Computed values

Y/Ta co-substituted Hf<sub>0.5</sub>Zr<sub>0.5</sub>O<sub>2</sub> (monoclinic, P21/c) with cation fractions of 6.25% and 6.25%, respectively, in-plane cell vectors of the polar phase's (001) plane scaled by +2% biaxial strain, own orientation of lowest energy, one special quasi-random Hf<sub>14</sub>Zr<sub>14</sub>Y<sub>2</sub>Ta<sub>2</sub>O<sub>64</sub> cell
functional: r2SCAN+rVV10
CN_eff(Ta): 6.5
mean bond length around Ta: 2.041 angstrom
CN_eff(O): 3.4
mean bond length around O: 2.132 angstrom

tetragonal (P42/nmc) phase of HfO<sub>2</sub> with cation-site Ta on 6.25% of cation sites and anion-site N on 3.12% of anion sites, fully relaxed, single Hf<sub>30</sub>Ta<sub>2</sub>O<sub>62</sub>N<sub>2</sub> SQS
functional: r2SCAN+rVV10
remark: the tetragonal cell is distorted, and is tetragonal only on average
CN_eff(Ta): 5.0
mean bond length around Ta: 1.976 angstrom
CN_eff(Hf): 6.5
mean bond length around Hf: 2.129 angstrom
CN_eff(O): 3.2
mean bond length around O: 2.121 angstrom

non-polar orthorhombic (Pbcn) Hf0.5Zr0.5O2 with Ta on 3.12% of the cation sites and N on 1.56% of the anion sites, stress-free, one quasi-random Zr16Hf15TaO63N cell
functional: r2SCAN+rVV10
CN_eff(Ta): 5.4
mean bond length around Ta: 1.996 angstrom
CN_eff(Hf): 5.8
mean bond length around Hf: 2.082 angstrom
CN_eff(Zr): 5.8
mean bond length around Zr: 2.096 angstrom